First-principles data

At the r²SCAN level, the neutral Pd vacancy (V_Pd) in hexagonal PdZn5 in P-62m (36-atom simulation cell) shows an electronic DOS in a window of about ±0.4 eV centered on the Fermi energy of 0.248 states/eV per atom.

According to HSE06, LaN2 in I4/mmm has an electronic DOS in a window of about ±0.4 eV centered on the Fermi energy of 0.466 states/eV per atom.

At the HISS level, neutral interstitial Ca (Ca_i) in tetragonal Ca2AgGa3Al4 in P-4m2 (30-atom simulation cell) shows an electronic DOS in a window of about ±0.4 eV centered on the Fermi energy of 0.212 states/eV per atom.

At the PBEsol level, a neutral interstitial N atom (N_i) in monoclinic PdZn3 in C2/m (32-atom simulation cell) shows an electronic DOS in a window of about ±0.4 eV centered on the Fermi energy of 0.269 states/eV per atom.

According to r²SCAN, A15 Nb3Ge in Pm-3n has an electronic DOS in a window of about ±0.4 eV centered on the Fermi energy of 1.033 states/eV per atom.

At the PBEsol level, monoclinic Sc2FeSiGe in C2/m shows an electronic DOS in a window of about ±0.4 eV centered on the Fermi energy of 0.674 states/eV per atom, a G_VRH of 75.64 GPa, an aggregate Young's modulus Y (VRH) of 188.6 GPa, a Poisson's ratio (Hill) of 0.246, a longitudinal wave speed cL in a polycrystal of 6.651 km s⁻¹ and a vt (polycrystal) of 3.858 km s⁻¹.

According to PBEsol, Cd substituting for Ga in L12 Fe3Ga in Pm-3m (1 in 8) has an electronic DOS in a window of about ±0.4 eV centered on the Fermi energy of 0.720 states/eV per atom, a spin polarization around the Fermi energy of -15.95 %, a total magnetic moment per cell of 55.24 Bohr magnetons and a highest spin magnetic moment among all atomic sites of 2.383 Bohr magnetons.

At the HSE06 level, the neutral Sn vacancy (V_Sn) in rhombohedral Pd5Sn in R32 (24-atom simulation cell) shows an electronic DOS in a window of about ±0.4 eV centered on the Fermi energy of 0.650 states/eV per atom.